compound, space group, system, theory, strain normal to the (0001) plane [%]
rhombohedral BAlNP, "R3m, rhombohedral", +1% (0001) biaxial strain, DFT (PBEsol), -0.299
trigonal MoNiP2, "P-3m1, trigonal", +1.6% (0001) biaxial strain, DFT (PBEsol), -1.248
InBNP, P3m1, -2.4% biaxial strain in the (0001) plane, DFT (PBEsol), 0.733
gallium nitride, -, +3.6% (0001) biaxial strain, DFT (PBE), -1.548
LaYAl2O6, R32, -2.4% biaxial strain in the (0001) plane, DFT (PBE), 1.211
rhombohedral Li2NbBiO6, "R-3, rhombohedral", +1.5% (0001) biaxial strain, DFT (PBE), -1.354
trigonal ScAlN2, "P-3m1, trigonal", +0.75% (0001) biaxial strain, DFT (PBEsol), -0.254
trigonal MgCdZn2O4, "P3m1, trigonal", -1% (0001) biaxial strain, DFT (PBE), 0.842
trigonal Ge2SbGaTe5, "P3m1, trigonal", -3% (0001) biaxial strain, rev-vdW-DF2, 3.171
rhombohedral CdZn4S4Te, "R3m, rhombohedral", -2% (0001) biaxial strain, DFT (PBE), 1.286
rhombohedral Zn2ScAl3O8, "R-3m, rhombohedral", -0.8% (0001) biaxial strain, DFT (PBEsol), 0.468
RhCo, P-6m2, +2% biaxial strain in the (0001) plane, DFT (PBEsol), -1.175